Computed values

Compound	Symmetry	Case	Theory	Result
(100)-oriented Nb2WSi2 surface	P4/mbm, tetragonal	9.8 Å slab	r2SCAN+SOC	surface energy 2.52 J/m2
Y2Ru3RhSi4	P-4m2, tetragonal	neutral Si_{i} center, supercell size: 30 atoms, reference: pure elements	PET-MAD-S 1.6 (machine-learned potential)	formation energy 2.31 eV